Computed values

InHF [F-43m]; SevenNet-0 (machine-learned potential); lowest optical phonon frequency at Γ (imaginary shown as negative) 172.8 cm-1
stishovite (silica) [P4_2/mnm, No. 136]; DFT (PBEsol); lowest optical phonon frequency at Γ (imaginary shown as negative) 216.7 cm-1; ⟨ε_∞⟩ 3.466; mean long-wavelength refractive index 1.862; birefringence n_∥ − n_⊥ relative to the optic axis 0.048; vs measured: refractive index 1.8 (stishovite), size of the birefringence 0.027 (stishovite, at 589 nm); SiO2 (amorphous): electronic permittivity 2.098 (extrapolated from visible refractive index, refractive index dispersion)
hexagonal InS (indium monosulfide) [P6_3/mmc, No. 194]; PBE+D3(BJ); lowest optical phonon frequency at Γ (imaginary shown as negative) 20.85 cm-1
Fe9Pt2Ge [Cmmm]; PET-OMat-S (machine-learned potential); lowest optical phonon frequency at Γ (imaginary shown as negative) 44.41 cm-1
tetragonal SnIn3 [I4/mmm, No. 139]; r2SCAN meta-GGA; lowest optical phonon frequency at Γ (imaginary shown as negative) 34.54 cm-1
Li2MnCoP2 [P-4m2], +1% biaxial strain in the (001) plane, other dimensions held; MACE-MPA-0 (machine-learned potential); lowest optical phonon frequency at Γ (imaginary shown as negative) 173.9 cm-1
BSb, sheet, -1% biaxial strain in its plane; DFT (PBE); lowest optical phonon frequency at Γ (imaginary shown as negative) 71.59 cm-1
WNbS2Se2 [P3m1]; rev-vdW-DF2; lowest optical phonon frequency at Γ (imaginary shown as negative) 23.68 cm-1
orthorhombic NiPd3Si8 [Pmmm, No. 47]; MACE-MPA-0 (machine-learned potential); lowest optical phonon frequency at Γ (imaginary shown as negative) -32.97 cm-1
tetragonal PbLiN [P4_2/mmc, No. 131], 3 GPa; DFT (PBE); lowest optical phonon frequency at Γ (imaginary shown as negative) -75.88 cm-1
rhombohedral Bi3Sb [R3m, No. 160], (0001) in-plane biaxial strain of +1%; PET-OMAD-S (machine-learned potential); lowest optical phonon frequency at Γ (imaginary shown as negative) 48.80 cm-1
orthorhombic SiSn [Pmma, No. 51]; GFN1-xTB (tight binding); lowest optical phonon frequency at Γ (imaginary shown as negative) 18.20 cm-1
GaAl2 [I4/mmm], at 2.5 GPa; DFT (PBE); lowest optical phonon frequency at Γ (imaginary shown as negative) 79.04 cm-1
monoclinic VZr2HfN4 [C2/m, No. 12]; PET-OMat-S (machine-learned potential); lowest optical phonon frequency at Γ (imaginary shown as negative) -83.17 cm-1
trigonal ZnMnSeTe [P3m1, No. 156]; PET-OMat-S (machine-learned potential) (remark: not the ground state); lowest optical phonon frequency at Γ (imaginary shown as negative) 52.75 cm-1
In2SeS, two-dimensional structure; DFT (PBEsol); lowest optical phonon frequency at Γ (imaginary shown as negative) 36.04 cm-1
orthorhombic GeSi2 [Imma, No. 74], 6 GPa; DFT (PBEsol); lowest optical phonon frequency at Γ (imaginary shown as negative) 87.32 cm-1
cubic perovskite barium titanate, (001) in-plane biaxial strain of -1%; PET-OMat-S (machine-learned potential); lowest optical phonon frequency at Γ (imaginary shown as negative) -268.0 cm-1
orthorhombic ZrHf2S6 [Immm, No. 71]; MACE-MPA-0 (machine-learned potential); lowest optical phonon frequency at Γ (imaginary shown as negative) -40.61 cm-1
rhombohedral Sn2GaAgO6 [R3, No. 146]; SevenNet-0 (machine-learned potential); lowest optical phonon frequency at Γ (imaginary shown as negative) 61.67 cm-1
monoclinic RuHfN [Pm, No. 6]; PET-OMat-S (machine-learned potential); lowest optical phonon frequency at Γ (imaginary shown as negative) -49.27 cm-1
Ba2ZrTiO6 [Fm-3m], +2% biaxial strain in the (001) plane, other dimensions held; r2SCAN meta-GGA; lowest optical phonon frequency at Γ (imaginary shown as negative) -135.3 cm-1
3R-molybdenum disulfide [R3m, No. 160], (0001) in-plane biaxial strain of +2.25%; DFT-LDA; lowest optical phonon frequency at Γ (imaginary shown as negative) 288.2 cm-1
rhombohedral GaInNAs [R3m, No. 160]; DFT-LDA; lowest optical phonon frequency at Γ (imaginary shown as negative) 45.18 cm-1